First-principles data

We ran PBEsol on bridgmanite (MgSiO3) (at a pressure of 2.5 GPa) and found that its ΔH relative to Cm is -219.4 meV/atom.